We ran DFT-r2SCAN on orthorhombic SrCuGa3 (space group Cmcm) and found that its size of the Cu NMR quadrupolar coupling CQ is 6.52 MHz and its highest Cu NQR frequency is 3.62 MHz. When tetragonal Na4Li2SnO5 (space group I4mm) is calculated with DFT-r2SCAN, the size of the Li NMR quadrupolar coupling CQ is 0.060 MHz, the highest Li NQR frequency is 0.030 MHz, the EFG tensor eigenvalue Vzz for Sn is 1.86 ×10²¹ V/m² and the quadrupole asymmetry parameter for tin is 0.00. We ran DFT-r2SCAN on hexagonal CaPdGe (space group P-62m) and found that its size of the Ge NMR quadrupolar coupling CQ is 31.5 MHz and its highest Ge NQR frequency is 5.15 MHz. When trigonal BaRuTeO6 (space group P312) is calculated with DFT-r2SCAN, the size of the Ru NMR quadrupolar coupling CQ is 206 MHz, the highest Ru NQR frequency is 61.8 MHz, the EFG tensor eigenvalue Vzz for Te is 5.06 ×10²¹ V/m², the quadrupole asymmetry parameter for tellurium is 0.00, the EFG tensor eigenvalue Vzz for O is 8.93 ×10²¹ V/m² and the quadrupole asymmetry parameter for oxygen is 0.86. When rhombohedral Sc6VO12 (space group R-3) is calculated with DFT-r2SCAN, the size of the V NMR quadrupolar coupling CQ is 2.81 MHz and the highest V NQR frequency is 0.602 MHz. When hexagonal Sc3Ru3BP2 (space group P-62m) is calculated with DFT-r2SCAN, the size of the Ru NMR quadrupolar coupling CQ is 59.0 MHz, the highest Ru NQR frequency is 16.4 MHz, the EFG tensor eigenvalue Vzz for B is -0.14 ×10²¹ V/m², the quadrupole asymmetry parameter for boron is 0.00, the size of the B NMR quadrupolar coupling CQ is 0.135 MHz and the highest B NQR frequency is 0.068 MHz. We ran DFT-r2SCAN on KCuScS3 (space group P21/m) and found that its size of the Cu NMR quadrupolar coupling CQ is 33.7 MHz, its highest Cu NQR frequency is 18.1 MHz, its EFG tensor eigenvalue Vzz for Sc is 1.40 ×10²¹ V/m², its quadrupole asymmetry parameter for scandium is 0.17, its size of the Sc NMR quadrupolar coupling CQ is 7.45 MHz and its highest Sc NQR frequency is 1.59 MHz. When triclinic C8H13BaCoNO10 (space group P-1) is calculated with r2SCAN+U+rVV10, the size of the Co NMR quadrupolar coupling CQ is 77.2 MHz, the highest Co NQR frequency is 16.5 MHz, the EFG tensor eigenvalue Vzz for N is -10.2 ×10²¹ V/m², the quadrupole asymmetry parameter for nitrogen is 0.03, the size of the N NMR quadrupolar coupling CQ is 5.06 MHz and the highest N NQR frequency is 3.83 MHz.